Calculated properties

crystal & symmetry & case & theory & remark & result \\
\hline
Tl2S & P-3m1 & on the lattice of Tl2Se & PET-OMAD-S (machine-learned potential) & - & Hill-averaged Poisson ratio 0.247; isotropic aggregate VP 1.787 km s⁻¹; transverse sound velocity vt of the polycrystalline aggregate 1.036 km s⁻¹; θD from elastic constants 108.9 K \\
ScPd3B & Pm-3m, cubic & - & DFT (r2SCAN) & - & Hill-averaged Poisson ratio 0.436 \\
VCo2 & Immm, orthorhombic & - & DFT (r2SCAN) & doubtful & Hill-averaged Poisson ratio 0.312; isotropic aggregate VP 6.183 km s⁻¹; transverse sound velocity vt of the polycrystalline aggregate 3.229 km s⁻¹; θD from elastic constants 477.3 K \\
Nb6FePd & Pm-3 & - & DFT (r2SCAN) & - & Hill-averaged Poisson ratio 0.319; isotropic aggregate VP 5.936 km s⁻¹; transverse sound velocity vt of the polycrystalline aggregate 3.062 km s⁻¹; θD from elastic constants 399.2 K \\
A-site-ordered perovskite SrCu3Sn4O12 & - & - & DFT (PBEsol) & - & Hill-averaged Poisson ratio 0.296; isotropic aggregate VP 6.639 km s⁻¹; transverse sound velocity vt of the polycrystalline aggregate 3.572 km s⁻¹; θD from elastic constants 526.7 K \\
Mg5NbO6 & C2/m, monoclinic & - & DFT (r2SCAN) & - & Hill-averaged Poisson ratio 0.336; isotropic aggregate VP 7.663 km s⁻¹; transverse sound velocity vt of the polycrystalline aggregate 3.806 km s⁻¹; θD from elastic constants 595.5 K \\
ZrRuFeSi & F-43m, cubic & - & optPBE-vdW & - & Hill-averaged Poisson ratio 0.305; isotropic aggregate VP 6.341 km s⁻¹; transverse sound velocity vt of the polycrystalline aggregate 3.360 km s⁻¹; θD from elastic constants 461.1 K \\
Fe3InCd2 & P4/mmm, tetragonal & - & DFT (PBEsol) & - & Hill-averaged Poisson ratio 0.322; isotropic aggregate VP 4.405 km s⁻¹; transverse sound velocity vt of the polycrystalline aggregate 2.256 km s⁻¹; θD from elastic constants 302.3 K \\